Simulation summary

hydroxylated m-HfO2(-111) (2.3 terminal OH and 2.3 μ-OH per nm²), band of the scissor of CH2 bonded to C and Zn (one mode per cell) at the reacting site after the step O-H* + ZnEt2 → O-ZnEt* + C2H6, 1.3 nm² surface cell by r2SCAN+rVV10 (remark: not checked against measurements; the product may have lower forms) -> IR intensity per cell with the field normal to the surface 1.5 km/mol